Compound; Space group; Functional; Remark; Total (electronic + ionic) dielectric constant (at 0 K)
Ca₅Sn₄O₁₃; No. 36; DFT (LDA); not checked against measurements; 15